First-principles data

Compound  Space group  Case  Theory  Remark  Result
Si₂H₆* → SiH₃SiH₂* + H* on Ru(0001) already carrying 5.9 × 10¹⁴ Cl adatoms/cm²  -  cell cross-section 1.02 nm^2  rev-vdW-DF2  -  Si-H distance in the transition state (breaking bond) 2.42 Å; magnitude of the transition state's imaginary frequency (rigid slab) 238 cm-1; net Bader charge on the adsorbate in the transition state 0.60 e; zero-point correction to the forward barrier -0.04 eV
the aqueous oxidation of the Si-Si bond of Si(SiH3)3-SiH3 (a cluster model of silicon) by peracetic acid with HF  -  3 further explicit waters, etchant at 1 mol/L, its parts already together, an alternative to the lowest path found, one-step oxidation  ωB97M-V/C-PCM//B3LYP-D4  this method missed its lab check; a structure keeps a stray imaginary mode  Gibbs energy barrier at 25 °C (largest rise from the reactants or any minimum reached first) 125.6 kJ/mol
pristine platinum (111) substrate  -  O atom (bonded to Ru, and to Pt of the surface; one of 3 alike) of intact adsorbed RuO4, 0.94 nm⁻² coverage  r²SCAN+rVV10  -  bond length O-Ru 1.79 Å; bond length O-Pt (to the surface) 2.02 Å; height above the adsorbate-free surface's top heavy atom 2.1 Å
amorphous Al2O3 on amorphous SiO2  -  O atom (bonded to 2 Si at 1.62 Å with an angle of 125°; 2.6 Å from the defect's centre; 1.3 Å into the amorphous SiO2 from the interface) at interstitial H (charge -1; 3.8 Å into the amorphous SiO2 from the interface) in a stack  r²SCAN ΔSCF on HSE06 geometries  atoms' shifts narrowly missed their lab check; one small model of the interface; atoms move off their sites; includes this model's interface dipole  core-level O 1s binding-energy shift (relative to the mean line inside the amorphous Al2O3 without the defect) -0.43 eV
substitutional chlorine impurity (Cl_O) in amorphous In-Ga-Zn-O of composition In:Ga:Zn = 5:1:6  -  mean of the values at the individual sites  HISS  a learned potential made the glass; not checked against measurements; some of the neutral vacancies are shallow in r2SCAN, and may ionise in a larger cell  Fermi level, counted upwards from the conduction band minimum, at which the ion takes two electrons and parts into a neutral O vacancy and a distant ion (charge +1) 0.34 eV
bare wurtzite ZnO(10-10)  -  reaction H2O → OH* + H* (dissociative adsorption), slab area 1.34 nm² per cell  r²SCAN+rVV10  -  H-O distance at the transition state (a bond that the reaction forms) 1.25 Å; O-Zn distance at the transition state (a bond that the reaction forms) 1.98 Å; H-O distance at the transition state (a bond that the reaction breaks) 1.20 Å; lower bound on the transition state's imaginary frequency 774 cm-1
amorphous SiO₂ with 4.1 OH/nm²  -  band of the bend of OH bonded to Si (mixed with the Si-O stretch of OH bonded to Si; the higher in wavenumber of 2 such; one mode per cell) at the reacting site before the step O-H* + O-SiCl3* → (O)2SiCl2* + HCl (earlier: SiCl4 binds at O-H and loses Cl as HCl), supercell cross-section 1.5 nm²  r²SCAN+rVV10  one small patch, and a learned potential made the glass  share of the named motion in the band 50 %
Ge (germanium)  Fd-3m  ordered alloy formed by replacing 1 out of every 16 Ge atoms with P, cell formula Ge₁₅P, SG F-43m, charge 0, shear plane (111), shear direction [11-2], other σij = 0  RPBE  not checked against measurements; earlier instabilities weren't tested  ideal shear strength (first peak of the true stress) 4.33 GPa; engineering shear strain at the peak stress 35 %; change in the ideal shear strength from the pure host's -12.3 %
reaction Mo((CH3)3CN)2(N(CH3)2)2* → Mo((CH3)3CN)2(CH3NCH2)(N(CH3)2)* + H* on Si-terminated tetragonal MoSi2(112) precovered with 4.8 H per nm²  -  cell cross-section 1.65 nm^2  rev-vdW-DF2  the barrier may be far too high, as the path may not begin at the reactant's lowest pose; the surface itself rearranges; the layer rearranges into a higher form than its reference, and a lower one may exist  C-H distance in the transition state (breaking bond) 1.71 Å; magnitude of the transition state's imaginary frequency (rigid slab) 563 cm-1; net Bader charge on the adsorbate in the transition state -2.04 e; zero-point correction to the forward barrier -0.08 eV
adsorbate-free β-Si₃N₄(0001)  -  O atom (in CO; bonded to C) of reacted Mo(CO)6 (split into C5MoO5 (on N and Si) and CO (on N and Si)), 0.67 nm⁻² coverage  HSE06 ΔSCF on r²SCAN+rVV10 geometries  its lab check passed, but had no case like this; the surface is metastable, as it has a lower form; other products may be lower; less sure, as electrons probably drifted into a level that the hole pulls down  core-level O 1s binding energy (from the vacuum level of the adsorbate-free surface, calibrated to one measured line) 536.71 eV
monoclinic zirconium dioxide  -  Ti_{Zr}–Oᵢ center, charge 0, atom: Ti with 7 O at 1.88 to 2.35 Å, part of the defect  HSE06 ΔSCF on r²SCAN geometries  such values missed their lab check, which had only other elements  core-level Ti 2p binding-energy shift (relative to Ti on Zr's site at charge 0) 0.00 eV
TiSi (titanium monosilicide)  Pnma  Sᵢ defect, lowest-energy site, S coordinated by 4 Ti and 4 Si, S from H₂S with H₂ as by-product  r²SCAN+rVV10 on rescaled r²SCAN geometries  not checked against measurements  solution energy (without zero-point energy) 3.07 eV; solution energy (with zero-point energy from r2SCAN) 3.00 eV
Si(OEt)4 adsorbed on bare θ-TaN(0001), ending in Ta  -  coverage 1.12 per nm², intact  r²SCAN+rVV10  the surface is metastable, as it has a lower form; at best metastable, as a reacted form is lower in r2SCAN+rVV10  deformation energy of the surface 0.34 eV; deformation energy of the adsorbate 4.22 eV; interaction energy of the deformed adsorbate and surface -7.41 eV; nonlocal dispersion term of the adsorption energy -1.21 eV
N5 Ta4  I4/m  Rhᵢ defect  RPBE on r²SCAN geometries  not checked against measurements  solution energy (against bulk Rh) 3.11 eV
Ni2Al3  P-3m1  Re migration by the vacancy mechanism, on Ni's site, paired with a vacancy of Ni  optB86b-vdW on r²SCAN geometries  the same calculation in r2SCAN missed its lab check  activation energy of diffusion at a fixed vacancy concentration 2.20 eV
a free-standing (001) film of 6 cation layers cut from polar orthorhombic (Pca21) Hf0.5Zr0.5O2  -  polar axis c, Hf and Zr in alternate planes, 1×2 cell, with 2 × (OH⁻ added on the positive face and H⁺ added on the negative face), doped with 1 La for Hf and 1 F for O per 53 Å² cell, dopants in the outermost cation layer at the polarization's positive face  one-shot HSE06 on r²SCAN+rVV10 orbitals and geometries  not checked against measurements; sensitive to the arrangement of H; the k-mesh can miss a band edge  ionisation energy (polarization's positive face) 7.57 eV; ionisation energy (polarization's negative face) 6.49 eV; electron affinity (polarization's positive face) 2.39 eV; electron affinity (polarization's negative face) 1.31 eV; computed band gap (counting any surface states) 5.18 eV
H in an interstitial position in amorphous In-Ga-Sn-Zn oxide (In:Ga:Sn:Zn = 2:1:1:2)  -  simulation cell of 145 atoms, sample ID 1  r2SCAN meta-GGA  a learned potential made the glass; not checked against measurements  mean energy over all O sites, relative to the most stable form found (charge +1) 0.78 eV; standard deviation of the energy over all O sites (charge +1) 0.36 eV
ordered Hf₀.₅Zr₀.₅O₂  Pc  Al_{Hf}–La_{Hf} center, polar orthorhombic phase, Hf and Zr in alternate (001) planes, charge -1, spin 1/2, about C1 symmetry, nucleus: Zr with 7 O at 2.06 to 2.29 Å, 3.55 Å from the atom with the most spin  DD-PBE0 on HSE06 geometries  this charge is never the stable one  quadrupole coupling eQVzz/h of ⁹¹Zr -27.7 MHz; net spin on the atom (in its Voronoi cell) -0.002 electrons
corundum (aluminum oxide)  -  Cr_{Al} defect, charge +2, spin 1/2, about C1 symmetry, nucleus: Al with 6 O at 1.84 to 1.95 Å, 3.3 Å from the atom with the most spin  HSE06 hybrid DFT  the isotropic part lacks core polarization  isotropic ²⁷Al hyperfine coupling a 7.93 MHz; axial ²⁷Al hyperfine coupling b (A∥ = a + 2b) 1.24 MHz
gas-phase dissociative ionization e⁻ + MgCp2(NH3) → MgCp2⁺ + NH3 + 2 e⁻  -  -  ωB97M-V//ωB97X-D3(BJ)  not checked against measurements  thermochemical threshold energy at 0 K 8.36 eV
polar orthorhombic (Pca21) HfO2 with Lu on 6.25% of the cation sites and compensating vacancies on 1.56% of the O sites  -  (001) film at -2% biaxial strain, one quasi-random Hf30Lu2O63 cell  DFT-LDA  not checked against measurements  lattice constant a 5.085 Å; lattice constant b 4.888 Å; lattice constant c 5.094 Å
Sc_Si in NiSi(010) (Ni/Si-terminated, site depth 1.6 Å)  -  c > a > b cell setting  RPBE on rescaled rev-vdW-DF2 geometries  the same calculation in rev-vdW-DF2 missed its lab check on pure metals  substitution energy (Sc taken from solid Sc, Si returned to solid Si) 0.07 eV; segregation energy (from the like site 5.0 Å deep, negative if this site is favored) -0.30 eV
gaseous AlH2(NEtMe2)  -  name: (ethyldimethylamine)dihydridoaluminium  binary-encounter-Bethe (BEB) theory on G0W0 levels//ωB97X-D3(BJ)  not checked against measurements  electron-impact ionization rate coefficient (Maxwellian electrons, kT = 2 eV) 1.7e-15 m³/s; electron-impact ionization rate coefficient (Maxwellian electrons, kT = 3 eV) 7.9e-15 m³/s; electron-impact ionization rate coefficient (Maxwellian electrons, kT = 5 eV) 3.6e-14 m³/s; electron-impact ionization rate coefficient (Maxwellian electrons, kT = 10 eV) 1.5e-13 m³/s
non-passivated (11-20) surface of 4H-SiC  -  C atom (bonded to H and 2 C, and to Si of the surface; one of 2 alike) of intact adsorbed aniline, 0.93 nm⁻² coverage  r²SCAN ΔSCF on r²SCAN+rVV10 geometries  not checked against measurements  core-level C 1s binding-energy shift (relative to C bonded to H and 2 C in gaseous aniline, a mean over 2 such atoms) -0.35 eV; initial-state part of the C 1s shift (relative to C bonded to H and 2 C in gaseous aniline, a mean over 2 such atoms) 1.28 eV; final-state (screening) part of the C 1s shift (relative to C bonded to H and 2 C in gaseous aniline, a mean over 2 such atoms) -1.63 eV
H diffusion along the coincidence interface of Mo(110) with TiN(001)  -  matched at 12:10 surface cells, rotated by 26.2°, TiN strained by -1.9% and -4.1%  r2SCAN meta-GGA  this method missed its lab check; an idealized interface  segregation energy from its most stable site in bulk Mo (negative if bound) -0.94 eV
non-crystalline In-Zn oxide of metal composition In:Zn = 2:1  -  O atom (neighbours In at 2.05 Å (which has 5 O), In at 2.13 Å (4 O), In at 2.19 Å (5 O); 3.24 Å from the defect) at an O vacancy (charge 0; the missing O was bonded to 3 In and 1 Zn; nearest metals In at 2.0 Å, In at 2.1 Å, In at 2.5 Å, Zn at 2.8 Å and In at 3.0 Å)  LAK with a full core hole on r²SCAN geometries  such values missed their lab check; a learned potential made the glass; it may ionize in a larger cell  shift of the onset of the O K-edge absorption (relative to the same atom without the defect) -0.94 eV; shift of the centroid of the O K-edge absorption (relative to the same atom without the defect) 0.11 eV
transition state of the gas-phase abstraction Rh(Me-amd)(CO)2 + Br → Rh(CH3NC(CH2)NCH3)(CO)2 + HBr  -  doublet path; Me-amd: N,N'-dimethylacetamidinate  ωB97X-D3(BJ)  -  C-H distance (breaking bond) 1.55 Å; C-H Mayer bond order (breaking bond) 0.29; Br-H distance (forming bond) 1.53 Å; Br-H Mayer bond order (forming bond) 0.73
rutile germania  P4₂/mnm  Hᵢ defect, direction-averaged, defect charge +1, carrier-phonon scattering not included  PBEsol (partly with r²SCAN force constants) + T-matrix and Boltzmann transport  the same calculation in r2SCAN missed its lab check on dopants that give free carriers; the defect's scattering is probably a little low  lattice thermal conductivity at 300 K (1e17 defects/cm³) 44.9 W/(m K); lattice thermal conductivity at 300 K (1e18 defects/cm³) 44.9 W/(m K); lattice thermal conductivity at 300 K (1e19 defects/cm³) 44.5 W/(m K); lattice thermal conductivity at 300 K (1e20 defects/cm³) 41.2 W/(m K); lattice thermal conductivity at 300 K (1e21 defects/cm³) 27.4 W/(m K)
bare ZrN(100) following chlorine adsorption, 4.8 × 10¹⁴ cm⁻² Cl added  -  reaction HCl(g) → Cl(surface) + 1/2 H2(g), 0.84 nm^2 surface supercell  RPBE//r²SCAN+rVV10  not checked against measurements  mean reaction energy (from zero up to this coverage) -1.75 eV
bare Cu(111)  -  N atom (bonded to 2 C and W, and to Cu of the surface; one of 2 alike) of intact adsorbed W(NtBu)2(NMe2)2, coverage 0.67 per nm²  PBEsol ΔSCF on r²SCAN+rVV10 geometries  not checked against measurements  core-level N 1s binding-energy shift (relative to N bonded to 2 C and W in gaseous W(NtBu)2(NMe2)2, after adding the adsorbate-free surface's work function) 0.25 eV
amorphous Ga-Zn oxide (Ga:Zn = 5:1)  -  O atom (bonded to 3 Ga; 3.12 Å from the defect) at an O vacancy (charge +2; the missing O was bonded to 3 Ga; nearest metals Ga at 1.5 Å, Ga at 2.0 Å, Ga at 2.8 Å, Ga at 3.0 Å and Ga at 3.4 Å)  HSE06 on r²SCAN geometries  such values missed their lab check; a learned potential made the glass  quadrupole coupling C_Q of ¹⁷O 6.14 MHz
NbSi₂ (niobium disilicide)  P6₂22  Fe_{Nb} defect  PBEsol on r²SCAN geometries  -  magnetic moment of Fe 0 μB